Simulation summary

HSE06 on r2SCAN geometries gives a Ga atom (bonded to 4 O at 1.81 to 1.88 Å) (the lower in coupling of 2 such) in non-crystalline In-Ga oxide of metal composition In:Ga = 1:5 (defect-free, quenched sample 2) (remark: such values missed their lab check; a learned potential made the glass) a ⁷¹Ga QCC (C_Q) of -19.0 MHz.
r2SCAN predicts that a Zn atom (neighbours O at 1.89, 1.91, 2.16 and 2.36 Å; H at 1.88 Å; nearest metal In at 3.17 Å; 1.86 Å from the defect) at an O vacancy holding one H (charge +1; as H on metal; the missing O was bonded to 1 In and 3 Zn; nearest metals Zn at 1.9 Å, In at 1.9 Å, Zn at 2.1 Å, Zn at 2.6 Å and Zn at 3.3 Å) in amorphous In-Zn oxide (In:Zn = 1:1) (remark: such values missed their lab check; a learned potential made the glass) has a C_Q(⁶⁷Zn) of -31.6 MHz and a quadrupolar asymmetry of 0.49.
HSE06 on r2SCAN geometries predicts that an H atom (neighbours Zn at 1.53 Å (which has 3 O), In at 1.97 Å (5 O); nearest O at 2.52 and 2.65 Å) at interstitial H (charge -1; as H on metal; nearest metals Zn at 1.5 Å, In at 2.0 Å, In at 3.3 Å, Zn at 3.6 Å and In at 3.7 Å) in a-InGaZnO (In:Ga:Zn = 1:1:2) (remark: such values missed their lab check, which had only other elements; a learned potential made the glass; usually not the lowest form at this charge; includes a lasting rearrangement of the glass) has a ²H quadrupolar coupling constant (C_Q) of 0.110 MHz and a quadrupolar asymmetry of 0.06.
r2SCAN+rVV10 predicts that a surface In atom (bonded to 3 P, and to N of the adsorbate; 0.1 Å below the adsorbate-free surface's top heavy atom; one of 2 alike) beside the adsorbed product of the step Hf(NMe2)4 → Hf(NMe2)3* + NMe2* on clean InP(110) (coverage 0.68 per nm²) (remark: the product may have lower forms) has a smallest bond length d(In–P) of 2.54 angstrom, a distance from In to its farthest bonded P neighbor of 2.66 angstrom and a bond length between surface In and adsorbate N of 2.09 angstrom.